DFT results

* WC-type NbN (P-6m2), (11-20) surface, 5.9 Å film: DFT-PBE surface energy 2.82 J/m²
* SSeTi<sub>2</sub>(11-20) slab (P-6m2, hexagonal), 8.2 Å film: DFT-PBEsol surface energy 1.32 J/m²
* zirconium titanium oxide (ZrTiO<sub>4</sub>) (P2/c, monoclinic), (001)-oriented surface, 7.7 Å film: DFT-PBE surface energy 0.95 J/m²
* As<sub>4</sub>CdSY<sub>4</sub>(11-20) slab (R3m, rhombohedral), 9.0 Å film: DFT-PBE surface energy 0.61 J/m²
* iron nickel silicide (FeNiSi<sub>2</sub>) (P2<sub>1</sub>, monoclinic), (001)-oriented surface, 4.5 Å film: PET-OMAD-S (machine-learned potential) surface energy 1.81 J/m²
* CoNiSnSi (P4mm), (110) surface, 4.5 Å film: DFT (LDA) surface energy 1.10 J/m²
* delta-Al<sub>3</sub>Ni<sub>2</sub>(0001) slab, 19.6 Å film: WC (remark: doubtful: it includes the strain energy of another functional's geometry) surface energy 1.83 J/m²
* BaLaBi intermetallic (Imm2, orthorhombic), (010)-oriented surface, 7.8 Å film: DFT-PBE surface energy 0.44 J/m²
* η2-AlCu(100) slab, 18.9 Å film: DFT (r2SCAN) surface energy 1.50 J/m²
* tantalum niobium carbide (Ta<sub>2</sub>NbC<sub>3</sub>) (P-3m1, trigonal), (10-10)-oriented surface, 5.5 Å film: DFT (r2SCAN) surface energy 3.38 J/m²
* BGaNP(11-20) slab (R3m, rhombohedral), 9.6 Å film: PBE+D4 (remark: doubtful: it includes the strain energy of another functional's geometry) surface energy 1.63 J/m²
* Na6SiTe (P-6m2), (11-20) surface, 10.6 Å film: DFT (LDA) (remark: doubtful: it includes the strain energy of another functional's geometry) surface energy 0.32 J/m²
* indium aluminum phosphide (In<sub>2</sub>AlP<sub>3</sub>) (Imm2, orthorhombic), (010)-oriented surface, 6.1 Å film: PET-OMAD-S (machine-learned potential) surface energy 0.78 J/m²
* platinum germanide (Pt<sub>2</sub>Ge<sub>3</sub>) (Pnma, orthorhombic), (100)-oriented surface, 8.2 Å film: PET-OMat-S (machine-learned potential) surface energy 1.48 J/m²
* Al<sub>4</sub>AsP<sub>3</sub>(010) slab (Cm, monoclinic), 7.8 Å film: rSCAN (remark: doubtful: it includes the strain energy of another functional's geometry) surface energy 0.97 J/m²
* AgCu<sub>6</sub> intermetallic (C2/m, monoclinic), (001)-oriented surface, 17.2 Å film: DFT (LDA) (remark: doubtful: it includes the strain energy of another functional's geometry) surface energy 2.62 J/m²
* magnesium indium nitride (MgIn<sub>2</sub>N<sub>2</sub>) (R-3m, rhombohedral), (11-20)-oriented surface, 5.0 Å film: SevenNet-l3i5 (machine-learned potential) surface energy 1.05 J/m²
* IrCoAl<sub>2</sub> intermetallic (Fm-3m, cubic), (110)-oriented surface, 12.4 Å film: RPBE (remark: doubtful: it includes the strain energy of another functional's geometry) surface energy 1.70 J/m²
* zirconium titanium niobium nitride (Zr<sub>2</sub>TiNbN<sub>4</sub>) (C2/m, monoclinic), (010)-oriented surface, 7.9 Å film: DFT-PBEsol (remark: doubtful: it includes the strain energy of another functional's geometry) surface energy 2.94 J/m²
* strontium calcium titanium oxide (SrCaTi<sub>2</sub>O<sub>6</sub>) (I-42m, tetragonal), (100)-oriented surface, 10.8 Å film: PET-OMAD-S+D3(BJ) (machine-learned potential) surface energy 1.49 J/m²
* HfMoAs4 (Cm), (010) surface, 5.0 Å film: DFT-PBEsol surface energy 1.67 J/m²
* sodium lithium titanium oxide (NaLiTi<sub>2</sub>O<sub>4</sub>) (C2/m, monoclinic), (010)-oriented surface, 7.3 Å film: DFT-PBEsol surface energy 1.36 J/m²
* Al<sub>5</sub>AsP<sub>4</sub>(100) slab (Imm2, orthorhombic), 5.8 Å film: PBE+D3(BJ) (remark: doubtful: it includes the strain energy of another functional's geometry) surface energy 1.17 J/m²
* IrTe2 (Pa-3), (001) surface, 13.1 Å film: PET-MAD-S 1.6 (machine-learned potential) surface energy 0.32 J/m²